Computed values

Calculations on glassy indium tin silicon oxide (In₀.₅₆Sn₀.₂₆Si₀.₁₈O₁.₇₂) with r2SCAN+rVV10 (remark: a learned potential made the glass) yield a harmonic heat capacity (500 K) of 0.467 J/(g K) and a harmonic heat capacity (600 K) of 0.484 J/(g K). Calculations on glassy As₅Sb₂Te₃ with r2SCAN+rVV10 (remark: a learned potential made the glass) yield a harmonic heat capacity (100 K) of 0.190 J/(g K), a harmonic heat capacity (150 K) of 0.218 J/(g K), a harmonic heat capacity (200 K) of 0.230 J/(g K), a harmonic heat capacity (250 K) of 0.237 J/(g K), a harmonic heat capacity (300 K) of 0.240 J/(g K) and a harmonic heat capacity (400 K) of 0.244 J/(g K). Calculations on glassy silicon lanthanum magnesium potassium oxide (Si₀.₇₅La₀.₁₁Mg₀.₀₈K₀.₀₆O₁.₇₇₅) with r2SCAN+rVV10 (remark: a learned potential made the glass) yield a harmonic heat capacity (100 K) of 0.251 J/(g K), a harmonic heat capacity (150 K) of 0.377 J/(g K), a harmonic heat capacity (200 K) of 0.480 J/(g K), a harmonic heat capacity (250 K) of 0.565 J/(g K), a harmonic heat capacity (300 K) of 0.634 J/(g K) and a harmonic heat capacity (400 K) of 0.739 J/(g K). Calculations on glassy S-Se-Ga (36 at.% Se and 20 at.% Ga, balance S) with r2SCAN+rVV10 (remark: a learned potential made the glass) yield a harmonic heat capacity (500 K) of 0.427 J/(g K) and a harmonic heat capacity (600 K) of 0.431 J/(g K). Calculations on glassy silicon aluminum boron oxide (Si₀.₄₉Al₀.₂₆B₀.₂₅O₁.₇₄₅) with r2SCAN+rVV10 (remark: a learned potential made the glass) yield a harmonic heat capacity (500 K) of 1.03 J/(g K) and a harmonic heat capacity (600 K) of 1.10 J/(g K). With r2SCAN+rVV10, we obtain for glassy C:H (49 at.% H, 2.213 g/cc) (remark: a learned potential made the glass; the glass is under strong stress) a harmonic heat capacity (100 K) of 0.144 J/(g K), a harmonic heat capacity (150 K) of 0.308 J/(g K), a harmonic heat capacity (200 K) of 0.493 J/(g K), a harmonic heat capacity (250 K) of 0.693 J/(g K), a harmonic heat capacity (300 K) of 0.904 J/(g K) and a harmonic heat capacity (400 K) of 1.32 J/(g K). Calculations on a-Fe-P-B-Ta (24 at.% P, 10 at.% B and 6 at.% Ta, balance Fe) with DFT (r2SCAN) (remark: a learned potential made the glass) yield a harmonic heat capacity (500 K) of 0.447 J/(g K) and a harmonic heat capacity (600 K) of 0.454 J/(g K). Calculations on glassy aluminum lithium strontium oxide (Al₀.₆₁Li₀.₂Sr₀.₁₉O₁.₂₀₅) with r2SCAN+rVV10 (remark: a learned potential made the glass) yield a harmonic heat capacity (500 K) of 0.875 J/(g K) and a harmonic heat capacity (600 K) of 0.915 J/(g K).